Calculated properties

NiCo2Zr2 (Immm, orthorhombic)
functional: DFT-r2SCAN
mass density: 8.000 g/cm³
average nearest-neighbour interatomic distance: 2.425 Å
unit-cell parameter a: 3.959 Å
b lattice parameter: 5.018 Å
c lattice constant: 7.502 Å
Ni-site bond length averaged over the 4 nearest neighbours: 2.408 Å

CsPbO6I (P312)
functional: DFT-HSE06
mass density: 5.362 g/cm³
average nearest-neighbour interatomic distance: 2.053 Å
unit-cell parameter a: 5.454 Å
c lattice constant: 6.767 Å
Pb-site bond length averaged over the 6 nearest neighbours: 2.168 Å

MgCd3SeTe3 (Pmm2, orthorhombic)
functional: DFT-r2SCAN
mass density: 5.151 g/cm³
average nearest-neighbour interatomic distance: 2.730 Å
unit-cell parameter a: 4.553 Å
b lattice parameter: 9.099 Å
c lattice constant: 6.407 Å
Mg-site bond length averaged over the 4 nearest neighbours: 2.783 Å

CdCu2GeSeS3 (P1, triclinic)
functional: DFT-r2SCAN
mass density: 4.903 g/cm³
average nearest-neighbour interatomic distance: 2.322 Å
unit-cell parameter a: 5.461 Å
b lattice parameter: 5.483 Å
c lattice constant: 6.703 Å
mean bond length at the Se site for 4-fold coordination: 2.475 Å

copper indium disulfide (C2/m, monoclinic)
functional: DFT-r2SCAN
mass density: 4.421 g/cm³
average nearest-neighbour interatomic distance: 2.246 Å
⟨d_NN⟩ for S: 2.117 Å
experiment: CuInS2 (chalcopyrite, I-42d): density = 4.71 g/cm³

Pt4Ru2Sc3Zr3 (I4/mmm, tetragonal)
functional: DFT-r2SCAN
mass density: 10.85 g/cm³
average nearest-neighbour interatomic distance: 2.830 Å
unit-cell parameter a: 4.611 Å
c lattice constant: 20.03 Å
mean bond length at the Sc site for 8-fold coordination: 2.846 Å
mean bond length at the Zr site for 8-fold coordination: 2.847 Å

ZrTiPt (I4mm)
functional: DFT-r2SCAN
mass density: 10.31 g/cm³
average nearest-neighbour interatomic distance: 2.785 Å
unit-cell parameter a: 3.251 Å
c lattice constant: 10.18 Å
Pt-site bond length averaged over the 13 nearest neighbours: 2.987 Å

Ta4GaSi (I422)
functional: DFT-r2SCAN
mass density: 13.88 g/cm³
average nearest-neighbour interatomic distance: 2.621 Å
unit-cell parameter a: 6.217 Å
c lattice constant: 5.087 Å
Ta-site bond length averaged over the 15 nearest neighbours: 3.038 Å

AuNiZr2 (P4mm, tetragonal)
functional: DFT-r2SCAN
mass density: 9.983 g/cm³
average nearest-neighbour interatomic distance: 2.773 Å
unit-cell parameter a: 3.379 Å
c lattice constant: 6.383 Å
Zr-site bond length averaged over the 14 nearest neighbours: 3.109 Å

GaAlPt4Lu4 (C2/m, monoclinic)
functional: DFT-r2SCAN
mass density: 13.29 g/cm³
average nearest-neighbour interatomic distance: 2.689 Å
unit-cell parameter a: 7.021 Å
b lattice parameter: 8.277 Å
c lattice constant: 7.023 Å
conventional-cell β: 105.1 degrees

AuSbAs2 (I-42d, tetragonal)
functional: DFT-r2SCAN
mass density: 7.179 g/cm³
average nearest-neighbour interatomic distance: 2.564 Å
unit-cell parameter a: 6.014 Å
c lattice constant: 11.99 Å
Au-site bond length averaged over the 4 nearest neighbours: 2.525 Å

Sn2Y4N (I4/mmm, tetragonal)
functional: DFT-r2SCAN
mass density: 5.731 g/cm³
average nearest-neighbour interatomic distance: 2.642 Å
unit-cell parameter a: 4.689 Å
c lattice constant: 16.00 Å
Sn-site bond length averaged over the 9 nearest neighbours: 3.281 Å

V3TaN4 (Cmm2, orthorhombic)
functional: DFT-r2SCAN
mass density: 8.866 g/cm³
average nearest-neighbour interatomic distance: 2.080 Å
unit-cell parameter a: 5.405 Å
b lattice parameter: 5.592 Å
c lattice constant: 4.831 Å
V-site bond length averaged over the 6 nearest neighbours: 2.098 Å

Hg3ZnSeTe3 (R3m, rhombohedral)
functional: DFT-r2SCAN
mass density: 7.271 g/cm³
average nearest-neighbour interatomic distance: 2.709 Å
unit-cell parameter a: 4.499 Å
c lattice constant: 44.12 Å
Zn-site bond length averaged over the 4 nearest neighbours: 2.696 Å

MgCuAgSiSe4 (I-4, tetragonal)
functional: DFT-r2SCAN
mass density: 4.774 g/cm³
average nearest-neighbour interatomic distance: 2.393 Å
unit-cell parameter a: 5.772 Å
c lattice constant: 11.27 Å
Mg-site bond length averaged over the 4 nearest neighbours: 2.615 Å

Ag4CaSrS4 (C2/m, monoclinic)
functional: DFT-HSE06
mass density: 5.263 g/cm³
average nearest-neighbour interatomic distance: 2.691 Å
unit-cell parameter a: 15.68 Å
b lattice parameter: 4.253 Å
c lattice constant: 7.363 Å
conventional-cell β: 118.0 degrees

Bi2CeCu3 (P-3m1, trigonal)
functional: DFT-PBEsol
mass density: 10.15 g/cm³
average nearest-neighbour interatomic distance: 2.759 Å
unit-cell parameter a: 4.389 Å
c lattice constant: 7.341 Å
average distance from the Cu site to the atoms in its nearest-neighbour shell: 2.792 Å

MgSn2WO6 (R3)
functional: DFT-PBEsol
mass density: 7.022 g/cm³
average nearest-neighbour interatomic distance: 2.016 Å
unit-cell parameter a: 5.641 Å
average distance from the Sn site to the atoms in its nearest-neighbour shell: 2.460 Å

SrBa3Li4P4 (C2/m, monoclinic)
functional: DFT-PBEsol
mass density: 3.770 g/cm³
average nearest-neighbour interatomic distance: 2.790 Å
unit-cell parameter a: 18.44 Å
b lattice parameter: 4.444 Å
c lattice constant: 7.703 Å
conventional-cell β: 114.7 degrees

Ba3SrZn2As2Sb2 (Pm)
functional: DFT-HSE06
mass density: 4.926 g/cm³
average nearest-neighbour interatomic distance: 2.748 Å
unit-cell parameter a: 7.960 Å
b lattice parameter: 4.594 Å
c lattice constant: 9.824 Å
conventional-cell β: 106.1 degrees

TlBi2O4F (C2/m, monoclinic)
functional: DFT-r2SCAN
mass density: 9.979 g/cm³
average nearest-neighbour interatomic distance: 2.309 Å
unit-cell parameter a: 10.82 Å
b lattice parameter: 3.492 Å
c lattice constant: 6.796 Å
conventional-cell β: 113.9 degrees

Ag2Cu3Ir (P-3m1, trigonal)
functional: DFT-r2SCAN
mass density: 11.88 g/cm³
average nearest-neighbour interatomic distance: 2.663 Å
unit-cell parameter a: 2.724 Å
c lattice constant: 13.02 Å
Ir-site bond length averaged over the 12 nearest neighbours: 2.668 Å

SrCaZr2O6 (Pmc21)
functional: DFT-r2SCAN
mass density: 5.032 g/cm³
average nearest-neighbour interatomic distance: 2.160 Å
unit-cell parameter a: 8.117 Å
b lattice parameter: 5.685 Å
c lattice constant: 5.809 Å
Zr-site bond length averaged over the 6 nearest neighbours: 2.102 Å

GaNa4I3Cl2 (Cm, monoclinic)
functional: DFT-r2SCAN
mass density: 3.414 g/cm³
average nearest-neighbour interatomic distance: 2.965 Å
unit-cell parameter a: 14.55 Å
b lattice parameter: 4.350 Å
c lattice constant: 10.84 Å
conventional-cell β: 119.6 degrees